First-principles data

Task: estimate the r2SCAN meta-GGA result for tetragonal AgBa2O6Te (space group I4/m).
Answer: rms displacement at 298 K (O, c) 0.120 Å and rms displacement at 298 K (O, perpendicular to c) 0.102 Å

Q: What does r2SCAN meta-GGA give for orthorhombic O6Pt3Zn (space group Cmmm)?
A: The rms displacement at 298 K (O, a) is 0.066 Å, the rms displacement at 298 K (O, b) is 0.067 Å and the rms displacement at 298 K (O, c) is 0.070 Å.

Q: What does r2SCAN meta-GGA give for orthorhombic Ca2Cu2Ga (space group Immm)?
A: The rms displacement at 298 K (Ca, a) is 0.111 Å, the rms displacement at 298 K (Ca, b) is 0.103 Å, the rms displacement at 298 K (Ca, c) is 0.106 Å, the rms displacement at 298 K (Cu, a) is 0.099 Å, the rms displacement at 298 K (Cu, b) is 0.118 Å and the rms displacement at 298 K (Cu, c) is 0.107 Å.

Q: What does r2SCAN meta-GGA give for rhombohedral MgO6PtSr3 (space group R-3c)?
A: The rms displacement at 298 K (O, c) is 0.080 Å and the rms displacement at 298 K (O, perpendicular to c) is 0.083 Å.

Q: What does r2SCAN meta-GGA give for monoclinic Cu2SSe3SiZn (space group Cm)?
A: The rms displacement at 298 K (Si, a) is 0.091 Å, the rms displacement at 298 K (Si, b) is 0.087 Å, the rms displacement at 298 K (Si, c) is 0.088 Å, the rms displacement at 298 K (Se, a) is 0.099 Å, the rms displacement at 298 K (Se, b) is 0.092 Å and the rms displacement at 298 K (Se, c) is 0.096 Å.

Task: estimate the r2SCAN meta-GGA result for LiAlSiO4·H2O (space group Pna21).
Answer: rms displacement at 298 K (O, a) 0.114 Å, rms displacement at 298 K (O, b) 0.109 Å and rms displacement at 298 K (O, c) 0.115 Å

Task: estimate the r2SCAN+rVV10 result for orthorhombic LaScTe3 (space group Pnma).
Answer: rms displacement at 298 K (La, a) 0.094 Å, rms displacement at 298 K (La, b) 0.121 Å, rms displacement at 298 K (La, c) 0.129 Å, rms displacement at 298 K (Sc, a) 0.099 Å, rms displacement at 298 K (Sc, b) 0.099 Å and rms displacement at 298 K (Sc, c) 0.108 Å

Q: What does r2SCAN meta-GGA give for orthorhombic BaC2N4Zn (space group Pbca)?
A: The rms displacement at 298 K (C, a) is 0.111 Å, the rms displacement at 298 K (C, b) is 0.102 Å, the rms displacement at 298 K (C, c) is 0.100 Å, the rms displacement at 298 K (N, a) is 0.129 Å, the rms displacement at 298 K (N, b) is 0.117 Å and the rms displacement at 298 K (N, c) is 0.112 Å.

Task: estimate the r2SCAN+rVV10 result for Sr(OH)2·H2O (space group Pmc21).
Answer: rms displacement at 298 K (H, a) 0.183 Å, rms displacement at 298 K (H, b) 0.166 Å and rms displacement at 298 K (H, c) 0.177 Å

Q: What does r2SCAN+rVV10 give for monoclinic GePtSe4 (space group C2/m)?
A: The rms displacement at 298 K (Pt, a) is 0.086 Å, the rms displacement at 298 K (Pt, b) is 0.062 Å, the rms displacement at 298 K (Pt, c) is 0.063 Å, the rms displacement at 298 K (Ge, a) is 0.111 Å, the rms displacement at 298 K (Ge, b) is 0.079 Å and the rms displacement at 298 K (Ge, c) is 0.076 Å.

Q: What does r2SCAN+rVV10 give for orthorhombic I2OSr2 (space group Ibam)?
A: The rms displacement at 298 K (Sr, a) is 0.153 Å, the rms displacement at 298 K (Sr, b) is 0.129 Å, the rms displacement at 298 K (Sr, c) is 0.112 Å, the rms displacement at 298 K (O, a) is 0.135 Å, the rms displacement at 298 K (O, b) is 0.131 Å and the rms displacement at 298 K (O, c) is 0.102 Å.

Q: What does r2SCAN+U give for rhombohedral F6MoV (space group R-3)?
A: The rms displacement at 298 K (V, c) is 0.079 Å, the rms displacement at 298 K (V, perpendicular to c) is 0.083 Å, the rms displacement at 298 K (Mo, c) is 0.078 Å, the rms displacement at 298 K (Mo, perpendicular to c) is 0.082 Å, the rms displacement at 298 K (F, c) is 0.118 Å and the rms displacement at 298 K (F, perpendicular to c) is 0.111 Å.